Q: What does r2SCAN+rVV10 give for K$_2$S$_3$SbScTe [Pm] (remark: doubtful: it includes the strain energy of another functional's geometry)?
A: The formation energy referenced to the P2/m phases of K$_2$ScSbTe$_4$ and K$_2$ScSbS$_4$ is 42.06 meV per atom.